{"formula": "Ni2Al3", "sg": "P-3m1", "case": "vacancy-mediated Sc diffusion, on Al's site, paired with a vacancy of Al, rich limits set by the pure elements or spontaneous vacancies, ignoring other compounds", "xc": "r2SCAN", "remark": "this method missed its lab check; an upper bound; diffusion in real samples may be far faster", "activation energy of diffusion with equilibrium vacancies, Ni-rich [eV]": 2.83, "activation energy of diffusion with equilibrium vacancies, Al-rich [eV]": 3.89}